Compound & Space group & System & Functional & Remark & Result \\
\hline
tetragonal Mo$_4$AlS$_8$(001) surface & I$\bar{4}$m2 & film thickness 4.8 Å & DFT (r2SCAN) & - & largest single-site spin moment (m$_{max}$) 0.200 μB \\
rutile ruthenium dioxide & - & manganese incorporated on the ruthenium sublattice, 1-in-8 replacement & hybrid DFT (HSE06) & - & largest single-site spin moment (m$_{max}$) 2.798 μB \\
monoclinic CaMgCo$_3$O$_8$ & Cm & - & DFT (r2SCAN) & - & largest single-site spin moment (m$_{max}$) 0.736 μB; ΔH$_{mix}$ relative to Ca$_2$Co$_3$O$_8$ (C2/m) and Mg$_2$Co$_3$O$_8$ (C2/m) 21.96 meV atom⁻¹ \\
orthorhombic NbVO$_4$ & Pmc2$_1$ & - & LDA+U & - & largest single-site spin moment (m$_{max}$) 1.851 μB \\
CsUAuTe3 & Cmcm & (110) surface, 4.2 Å film & hybrid DFT (HSE06) & - & largest single-site spin moment (m$_{max}$) 2.350 μB \\
trigonal Li$_3$CeSb$_2$(10$\bar{1}$0) surface & P$\bar{3}$m1 & film thickness 15.7 Å & DFT-PBEsol & - & largest single-site spin moment (m$_{max}$) 0.927 μB \\
monoclinic PbMn$_2$Br$_6$ & C2/m & free-standing 2D crystal, 1 ML & rVV10 & - & largest single-site spin moment (m$_{max}$) 4.521 μB \\
rhombohedral Sr$_2$FeAuO$_6$(11$\bar{2}$0) surface & R$\bar{3}$ & film thickness 11.2 Å & HSEsol & not the ground state & largest single-site spin moment (m$_{max}$) 3.460 μB \\
Na2Te3Mo3O16 & C2 & neutral O vacancy (site 3 of 8), 24-atom cell & DFT (r2SCAN) & doubtful: the result may have an error that comes from the set-up or the analysis & largest single-site spin moment (m$_{max}$) 0.506 μB \\
monoclinic VPt$_2$S$_4$Te$_2$ & C2/m & - & DFT (LDA) & - & largest single-site spin moment (m$_{max}$) 1.320 μB \\
trigonal Mg$_2$MnI$_6$ & P$\bar{3}$1m & - & HISS & - & largest single-site spin moment (m$_{max}$) 4.733 μB \\
L12-ordered CoPt$_3$(111) surface & - & film thickness 8.8 Å & DFT (r2SCAN) & - & largest single-site spin moment (m$_{max}$) 2.307 μB \\
monoclinic europium(II) iodide(010) surface & - & film thickness 8.1 Å & HISS & - & largest single-site spin moment (m$_{max}$) 6.982 μB \\
tetragonal MnPtCu$_2$(100) surface & I4/mmm & film thickness 3.7 Å & DFT-PBEsol & - & largest single-site spin moment (m$_{max}$) 4.024 μB \\
Al2MnWO8 & #65 & - & DFT (LDA) & - & largest single-site spin moment (m$_{max}$) 2.588 μB \\
YAlO3 & Pnma & W substituting for Al, 1 in 8 & DFT-PBEsol & doubtful: differences from other cells or methods may come from unequal k-meshes, smearings or other settings & largest single-site spin moment (m$_{max}$) 1.393 μB \\
VMoS3Se & Cm & - & HSE06+D3(BJ) & - & largest single-site spin moment (m$_{max}$) 1.167 μB \\
orthorhombic beryllium silicon nitride & Pna2$_1$ & molybdenum incorporated on the silicon sublattice, 1-in-8 replacement & DFT-PBEsol & doubtful: the result may have an error that comes from the set-up or the analysis & largest single-site spin moment (m$_{max}$) 1.021 μB \\
tetragonal Sr$_3$SiO$_5$ (tristrontium silicate) & P4/ncc & rhenium incorporated on the strontium sublattice (6-fold site), 1-in-12 replacement & hybrid DFT (HSE06) & doubtful: two programs disagree under PBEsol & largest single-site spin moment (m$_{max}$) 2.556 μB \\
monoclinic LiFeSi$_2$O$_6$(110) surface & C2/c & film thickness 12.6 Å & r2SCAN+rVV10 & not the ground state & largest single-site spin moment (m$_{max}$) 4.019 μB \\
FeGaAl & I4mm & (100) surface, 12.1 Å film & DFT (r2SCAN) & - & largest single-site spin moment (m$_{max}$) 2.962 μB \\
monoclinic FeF$_2$ (iron(II) fluoride) & C2/m & (110) surface plane, film thickness 9.2 Å & HISS & not the ground state & largest single-site spin moment (m$_{max}$) 3.613 μB \\
cubic MnBe$_3$Se$_4$ & P$\bar{4}$3m & - & HSE03 & not the ground state & largest single-site spin moment (m$_{max}$) 4.426 μB \\
UCu2P2O10 & C2/m & - & vdW-DF2 & - & largest single-site spin moment (m$_{max}$) 0.619 μB \\